Simulation summary

According to r²SCAN+rVV10, Gd(NH$_{2}$)$_{3}$ (R-3c) has a largest atom-resolved magnetic moment of 6.91 μB, a μ_0M_s of 0.00 T and a lowest energy among non-FM spin configurations, referenced to FM of -1 meV per magnetic atom. At the r²SCAN+U level, CuMnF$_{4}$ (P2$_{1}$/c) shows a largest atom-resolved magnetic moment of 4.23 μB and a μ_0M_s of 0.69 T. According to r2SCAN, VNi$_{3}$ (P6$_{3}$/mmc) has a largest atom-resolved magnetic moment of 1.08 μB, a μ_0M_s of 0.03 T, an abs(P(E$_{F}$)) of 20 % and a lowest energy among non-FM spin configurations, referenced to FM of -16.2 meV per magnetic atom. At the r2SCAN level, NiAl2GeO6 (R3) shows a largest atom-resolved magnetic moment of 1.63 μB and a lowest energy among non-FM spin configurations, referenced to FM of -1 meV per magnetic atom. According to r2SCAN, Hf$_{8}$Ni$_{2}$Al$_{9}$ (P-6m2) has a largest atom-resolved magnetic moment of 0.31 μB, a μ_0M_s of 0.00 T, an abs(P(E$_{F}$)) of 0.0 % and a lowest energy among non-FM spin configurations, referenced to FM of -3 meV per magnetic atom. According to r²SCAN+U, TlCrCl$_{3}$ (I4/mcm) has a largest atom-resolved magnetic moment of 3.47 μB, a μ_0M_s of 0.37 T and a lowest energy among non-FM spin configurations, referenced to FM of 8 meV per magnetic atom. At the r2SCAN level, Fe$_{10}$B$_{3}$ (C2/c) shows a largest atom-resolved magnetic moment of 2.91 μB, a μ_0M_s of 2.17 T and an abs(P(E$_{F}$)) of 26 %. According to r²SCAN+U+rVV10, CrWCl$_{6}$ (P-62m) has a largest atom-resolved magnetic moment of 2.68 μB, a μ_0M_s of 0.00 T and a lowest energy among non-FM spin configurations, referenced to FM of -176 meV per magnetic atom.